Calculations on the (S_N + Mn_Ga) complex in GaN (charge 0, spin 5/2, about Cs symmetry, nucleus: N with 3 Ga at 1.91 Å and 1 Mn at 2.03 Å, 2.03 Å from the atom with the most spin) with HSE06 hybrid DFT yield a ¹⁴N isotropic hyperfine coupling constant of 0.49 MHz, an axial part b of the ¹⁴N hyperfine interaction (A∥ = a_iso + 2b) of 0.23 MHz, a ¹⁴N quadrupole coupling constant e²qQ/h of -1.69 MHz, an EFG asymmetry parameter η of 0.07, a spin density integrated over the atom's Voronoi cell of 0.069 electrons and a spin-up minus spin-down s occupation in the atom's PAW sphere of 0.001 electrons.

With PBEsol on HSE06 geometries, we obtain for the (S_N + Ga_Al) complex in AlN (charge 0, spin 1/2, about Cs symmetry, nucleus: N with 3 Al at 1.85 to 1.89 Å and 1 Ga at 1.96 Å, 1.96 Å from the atom with the most spin, mean of 2 alike) a ¹⁴N isotropic hyperfine coupling constant of 47.7 MHz, an axial part b of the ¹⁴N hyperfine interaction (A∥ = a_iso + 2b) of 3.41 MHz, a ¹⁴N quadrupole coupling constant e²qQ/h of 1.12 MHz and a spin density integrated over the atom's Voronoi cell of 0.083 electrons.

With r2SCAN on HSE06 geometries, we obtain for Pd_Si in beta-N₄Si₃ (space group P6₃/m) (charge -3, spin 1/2, about C1 symmetry, nucleus: N with 3 Si at 1.72 to 1.77 Å, 3.14 Å from the atom with the most spin) (remark: in a test radical the isotropic part was over 25% off the all-electron value) a ¹⁴N isotropic hyperfine coupling constant of 5.82 MHz and an axial part b of the ¹⁴N hyperfine interaction (A∥ = a_iso + 2b) of 1.20 MHz.

Calculations on the (O_N + C_B) complex in zincblende BN (charge -1, spin 1/2, about Cs symmetry, nucleus: N with 4 B at 1.52 to 1.57 Å, 3.53 Å from the atom with the most spin, mean of 2 alike) with r2SCAN on HSE06 geometries (remark: in a test radical the isotropic part was over 25% off the all-electron value) yield a ¹⁴N isotropic hyperfine coupling constant of 6.64 MHz and an axial part b of the ¹⁴N hyperfine interaction (A∥ = a_iso + 2b) of 0.47 MHz.